BaIr<sub>2</sub>Ru (R3m) (on the lattice of BaIr2Ni) was studied in DFT (r2SCAN), where its lowest Γ-point phonon frequency excluding acoustic modes (imaginary reported as negative) equals 53.49 1/cm.
Within hybrid DFT (HSE06), Sc<sub>2</sub>GaN<sub>3</sub> (I4/mmm) (+1% biaxial strain in the (001) plane) is found to have a computed band gap of 1.5 eV.
VPbO<sub>2</sub> (R-3m) (-1% uniaxial strain along [11-20]) was studied in BEEF-vdW, where its volume equals 15 Å³ per atom.
AgCuHgSnS<sub>4</sub> (I-4) was studied in DFT-PBEsol, where its volume equals 22 Å³ per atom.
IrB (P-6m2) was studied in RPA@r²SCAN (remark: doubtful: it includes the strain energy of another functional's geometry), where its energy difference ΔE with respect to the P4/nmm phase equals 22.06 meV per atom.
FeIn (P6/mmm) was studied in SevenNet-0 (machine-learned potential) (remark: without LO-TO splitting), where its highest Γ-point phonon frequency equals 211 1/cm.
Within DFT-PBEsol, Zr<sub>3</sub>CuAl<sub>3</sub>Sn<sub>2</sub> (P-62m) is found to have an elastic constant C<sub>44</sub> of 85.54 GPa, an isotropic Poisson ratio (VRH) of 0.272, an aggregate compressional wave velocity V<sub>P</sub> of 5.474 km/s, an aggregate shear-wave velocity V<sub>S</sub> of 3.064 km/s and an elastic Debye temperature θ<sub>D</sub> of 382.9 K.
TaVGa (Imma) (-0.5% biaxial strain in the (100) plane) was studied in r²SCAN-L, where its near-Fermi-level density of states (DOS, window half-width ≈ 0.2 eV) equals 0.714 states/eV per atom.
Within DFT (r2SCAN), Th<sub>2</sub>SiGeSe<sub>2</sub> (Immm) is found to have a volume of 24 Å³ per atom.
Within hybrid DFT (HSE06), YAuGa (P6<sub>3</sub>/mmc) is found to have a bulk elastic modulus of 92 GPa.
K<sub>2</sub>Pd<sub>2</sub>PtTe<sub>4</sub> (C2/m) was studied in PET-OMAD-S (machine-learned potential), where its isotropic shear modulus μ (Hill approximation) equals 6.02 GPa, its isotropic Young's modulus in the Voigt–Reuss–Hill (VRH) scheme equals 16.33 GPa, its Γ-point frequency of the computational cell's topmost phonon branch equals 226.1 1/cm, its isotropic Poisson ratio (VRH) equals 0.357, its aggregate compressional wave velocity V<sub>P</sub> equals 2.081 km/s and its aggregate shear-wave velocity V<sub>S</sub> equals 0.982 km/s.
Sc<sub>2</sub>Ge (P4/nmm) was studied in DFT (r2SCAN), where its c-axis resistivity–mean free path product equals 35.79 10⁻¹⁶ Ω m².
LiCu<sub>2</sub>VSe<sub>3</sub>S (Cm) was studied in HLE16, where its CBM effective mass equals 3.14 m₀.
CaLa<sub>2</sub>InO (P4/mmm) was studied in hybrid DFT (HSE06), where its computed band gap equals 0.0 eV.
Within hybrid DFT (HSE06), Mg<sub>3</sub>HgO<sub>4</sub> (P-43m) is found to have a computed lowest direct bandgap of 2.536 eV.
Zr<sub>4</sub>GaO<sub>2</sub>S (P-6m2) was studied in hybrid DFT (HSE06), where its formation energy per atom equals -1.7 eV per atom.
Within DFT-PBEsol, YRhC<sub>2</sub> (Amm2) is found to have a lowest Γ-point phonon frequency excluding acoustic modes (imaginary reported as negative) of 159.7 1/cm.
PtS (P4<sub>2</sub>/m) (-4.5% uniaxial strain along [110]) was studied in DFT (r2SCAN), where its c equals 6.696 Å, its mass per unit volume equals 11.14 g/cm³, its mean nearest-neighbour (NN) spacing equals 2.314 Å, its shortest S–neighbor distance in the first coordination shell equals 2.289 Å, its longest S bond length in the first coordination shell equals 2.351 Å and its average Poisson strain equals 1.539 %. Experimentally, unstrained PtS (P42/mmc) has a density of 10.25 g/cm³.
Within SevenNet-l3i5 (machine-learned potential), Ba<sub>2</sub>PbO<sub>4</sub> (Pbam) is found to have a lowest Γ-point phonon frequency excluding acoustic modes (imaginary reported as negative) of 48.59 1/cm.
PGaO<sub>2</sub>S (P4mm) was studied in AFQMC, where its cohesive energy (E<sub>coh</sub>) equals 3.856 eV per atom.
Y<sub>4</sub>AsBi<sub>3</sub> (Cmmm) was studied in PET-MAD-S 1.6 (machine-learned potential), where its bulk elastic modulus equals 55 GPa.
Within rVV10, C<sub>4</sub>O<sub>6</sub> (P2<sub>1</sub>/c) (at 8 GPa) is found to have a lowest Γ-point phonon frequency excluding acoustic modes (imaginary reported as negative) of -35.74 1/cm.
Sr<sub>2</sub>PdAuN (P4/mmm) was studied in DFT (r2SCAN), where its volume equals 22 Å³ per atom.
In<sub>2</sub>Ga<sub>4</sub>AlP<sub>7</sub> (Imm2) (+1% uniaxial strain along [100]) was studied in DFT (r2SCAN), where its longest Ga bond length in the first coordination shell equals 2.391 Å and its average Poisson strain equals -0.237 %.
BiSc3Te6 (R3m) was studied in r²SCAN+rVV10, where its mass per unit volume equals 5.891 g/cm³, its mean nearest-neighbour (NN) spacing equals 2.916 Å, its cell parameter a equals 4.189 Å, its c equals 61.75 Å and its average of the 6 shortest interatomic distances from the Sc site equals 2.950 Å.
LuBr<sub>2</sub>Cl (P1) was studied in optB88-vdW, where its bulk elastic modulus equals 13 GPa.
Ga<sub>6</sub>AsSb<sub>5</sub> (P3m1) was studied in DFT-PBEsol, where its isotropic shear modulus μ (Hill approximation) equals 31.36 GPa, its isotropic Young's modulus in the Voigt–Reuss–Hill (VRH) scheme equals 78.71 GPa, its elastic constant C<sub>11</sub> equals 100.3 GPa, its elastic constant C<sub>12</sub> equals 33.75 GPa, its elastic constant C<sub>13</sub> equals 26.74 GPa and its elastic constant C<sub>33</sub> equals 106.5 GPa.
HfMoS<sub>3</sub>Te (P3m1) (+1.6% biaxial strain in the (0001) plane) was studied in hybrid DFT (HSE06), where its near-Fermi-level density of states (DOS, window half-width ≈ 0.2 eV) equals 0.240 states/eV per atom.
Within rev-vdW-DF2, H2AlBr5 (P1) (remark: doubtful: it includes the strain energy of another functional's geometry) is found to have a formation energy per atom of -0.8 eV per atom.
Within vdW-DF2, Zr2B (R3m) is found to have a near-Fermi-level density of states (DOS, window half-width ≈ 0.2 eV) of 0.851 states/eV per atom.
Within r²SCAN+D3(BJ), Y<sub>3</sub>B<sub>2</sub> (R-3m) is found to have a lowest Γ-point phonon frequency excluding acoustic modes (imaginary reported as negative) of 58.81 1/cm.
As<sub>4</sub>S<sub>5</sub> (P2<sub>1</sub>) (on the lattice of P4S5) was studied in TASK, where its computed lowest direct bandgap equals 2.364 eV.